First-principles data

Compound; Symmetry; Case; Functional; Remark; Result
Zr₂RuPt₃Si₄; P-4m2, tetragonal; tantalum substitutional on zirconium (Ta_Zr), 1 in 8; r2SCAN meta-GGA; -; mean density of states in a window of roughly ±0.4 eV centred on E_F 0.282 states/eV per atom
AgCu₂; P-3m1, trigonal; (11-20)-oriented surface, 5.4 Å film; HSE06 hybrid DFT; -; mean density of states in a window of roughly ±0.2 eV centred on E_F 0.238 states/eV per atom
ZrIr2Si; -; (001) film, about 10 Å thick (on the ordered crystal's own axes), with Ru for the outermost Ir; DFT-LDA; -; mean density of states in a window of roughly ±0.2 eV centred on E_F 0.800 states/eV per atom
CaH₂PbO₂Br₂; Cm, monoclinic; chlorine substitutional on bromine (Cl_Br) (site 2 of 2), 1 in 8; DFT (PBEsol); -; substitution energy E_sub -0.25 eV
La2Ni3AgSi4; P-4m2; neutral Ag-on-La antisite, 30-atom cell; r2SCAN meta-GGA; -; mean density of states in a window of roughly ±0.4 eV centred on E_F 0.480 states/eV per atom
Heusler ScPd₂Al; Fm-3m, cubic; -; r²SCAN-L; doubtful: it includes the strain energy of another functional's geometry; ΔE_f -0.90 eV/atom
Zr₈In₂C₃N₃; P-3m1, trigonal; neutral missing indium atom (v_In), 48-atom cell, from the pure elements; MACE-MPA-0 (machine-learned potential); -; formation energy E_f 1.87 eV
V₂MoWO₁₀; P-4, tetragonal; -; BEEF-vdW; doubtful; cell volume per atom 15.4 Å3/atom
MnWIr6; P-6m2; -; r2SCAN meta-GGA; not the ground state; ΔE_f -0.29 eV/atom
Sr₆RhPt; P-31c, trigonal; -; HLE17; -; mean density of states in a window of roughly ±0.4 eV centred on E_F 0.654 states/eV per atom
Mg₅PdAl; P4/mmm, tetragonal; neutral missing aluminum atom (v_Al), 56-atom cell; mBEEF; -; mean density of states in a window of roughly ±0.4 eV centred on E_F 0.347 states/eV per atom
Ba₂MgSeO₆; Fm-3m, cubic; -; SOGGA; doubtful; "ε_∞ (isotropic average) 4.412; orientationally averaged refractive index in the long-wavelength limit 2.100"